Calculated properties

r2SCAN run on Pd6In2B in Fm-3m, (100) surface finished: surface energy = 1.4 J/m2
r2SCAN run on tetragonal Al2Co4NaTe2 in P4/mmm, (001) slab, nonmagnetic calculation finished: surface energy = 0.2 J/m2
r2SCAN run on Rb2ZnSnO4 in Pca21, (012) surface finished: surface energy = 0.5 J/m2
r2SCAN+rVV10 run on orthorhombic Nb2SrSe4 in P2_12_12_1, (001) slab finished: surface energy = 0.9 J/m2
r2SCAN+rVV10 run on tetragonal TaAu2CuTe4 in P-42m, (100) slab finished: surface energy = 0.5 J/m2
r2SCAN+rVV10 run on tetragonal Al7Ir9Cs2Sb2 in P4/nmm, (001) slab finished: surface energy = 0.1 J/m2
r2SCAN+rVV10 run on orthorhombic Sn2RaSe5 in Pbam, (010) slab finished: surface energy = 0.4 J/m2
r2SCAN run on TmAlO3 in Pnma, (120) surface finished: surface energy = 1.9 J/m2
r2SCAN+rVV10 run on tetragonal TaAu2AgTe4 in P-42c, (112) slab finished: surface energy = 0.5 J/m2
r2SCAN run on perite (BiPbO2Cl), (130) slab finished: surface energy = 0.4 J/m2
r2SCAN run on hexagonal CuMgLa in P-62m, (21-31) slab finished: surface energy = 1.0 J/m2
LDA run on ScGe2 in Cmcm, (061) surface finished: surface energy = 1.3 J/m2
r2SCAN run on SrMgSi in P4/nmm, (001) surface finished: surface energy = 0.5 J/m2
r2SCAN run on triclinic Ta3AuBi12O28 in P1, (1-10) slab finished: surface energy = 0.6 J/m2
r2SCAN run on tetragonal AgO, (321) slab (remark: may be polar) finished: surface energy = 0.9 J/m2
r2SCAN run on tetragonal AlNaSe2 in I-42d, (102) slab finished: surface energy = 0.5 J/m2